DFT results

Within r2SCAN, Cs5Nb12O32 (space group C2/m) is found to have a total magnetic moment per atom of 0.00 μB per atom. Within r2SCAN, Cu7Ge2 (space group #11) is found to have a total magnetic moment per atom of 0.00 μB per atom. NaGdTiO4 (space group Pbcm) was studied in r2SCAN, where its total magnetic moment per atom equals 0.00 μB per atom. DyRh2B2 (space group #139) was studied in r2SCAN (remark: 4f moments left out), where its total magnetic moment per atom equals 0.00 μB per atom. Cs2MgSiTe4 (space group #121) was studied in r²SCAN+rVV10, where its total magnetic moment per atom equals 0.00 μB per atom. TlHfO(AsO4) (space group #76) was studied in r2SCAN, where its total magnetic moment per atom equals 0.00 μB per atom. BeB2O4 (space group R-3) was studied in r2SCAN, where its total magnetic moment per atom equals 0.00 μB per atom. Within r²SCAN+rVV10, WONF (space group #62) is found to have a total magnetic moment per atom of 0.00 μB per atom. Within r2SCAN, Ba15GdMnSc15O40 (space group #1) (remark: the magnetic order is undecided) is found to have a total magnetic moment per atom of 0.03 μB per atom. Si3C2S2 (space group #115) was studied in r²SCAN+rVV10, where its total magnetic moment per atom equals 0.00 μB per atom. Within r²SCAN+rVV10, Be2HfZrTe2 (space group #164) is found to have a total magnetic moment per atom of 0.00 μB per atom. Ni3PtGa3Al (space group #146) was studied in r2SCAN, where its total magnetic moment per atom equals 0.00 μB per atom. WFe42Ge13As2 (space group #107) was studied in r2SCAN (remark: the magnetic order is undecided), where its total magnetic moment per atom equals 1.87 μB per atom. Within HSE06, TiAs2O5 (space group #113) is found to have a total magnetic moment per atom of 0.00 μB per atom. BeP2 (space group #15) was studied in r²SCAN+rVV10, where its total magnetic moment per atom equals 0.00 μB per atom. Na3Ba2Ir6B6 (space group #139) was studied in r²SCAN+rVV10, where its total magnetic moment per atom equals 0.00 μB per atom. Al2Ge5O13 (space group #10) was studied in r²SCAN+rVV10, where its total magnetic moment per atom equals 0.00 μB per atom. Within r2SCAN, Ba3CaMgSi2N6 (space group #43) is found to have a total magnetic moment per atom of 0.00 μB per atom. Within PBEsol, BaLa2SnOS (space group #129) is found to have a total magnetic moment per atom of 0.00 μB per atom. TaP (space group #109) was studied in r2SCAN, where its total magnetic moment per atom equals 0.00 μB per atom. Within r2SCAN, Sc6Ta3C8Br (space group #194) is found to have a total magnetic moment per atom of 0.00 μB per atom. Nb3V8S21 (space group #147) was studied in r2SCAN (remark: the magnetic order is undecided), where its total magnetic moment per atom equals 0.00 μB per atom. Within r²SCAN+rVV10, Ba5La3Sb6 (space group P1) (remark: the magnetic order is undecided) is found to have a total magnetic moment per atom of 0.03 μB per atom. Ca21HgSn6Te28 (space group #148) was studied in r2SCAN, where its total magnetic moment per atom equals 0.00 μB per atom.